* gas-phase ion-pair formation e⁻ + CHF2CF2CH2F → CH2FCF2⁻ (as loosely held pieces) + CHF2⁺ + e⁻, parent molecule: 1,1,2,2,3-pentafluoropropane: CCSD(T)//ωB97X-D3(BJ) (remark: not checked against measurements) 0 K thermochemical limit for the reaction 10.42 eV
* Si0.5Ge0.5(100)-(2×1), with one H on each dimer atom, reaction SiH4 → SiH3* + H* (opening one of the surface's Si-Ge bonds), 1.22 nm² cell, gas at 10 Pa: transition-state theory on optB88-vdW//r2SCAN+rVV10 (remark: r2SCAN+rVV10 missed its lab check on sticking probabilities; one random arrangement of the alloy; with estimated vibrations) log k (base 10, k in s⁻¹) for the surface reaction from the adsorbed state at 250 °C -6.1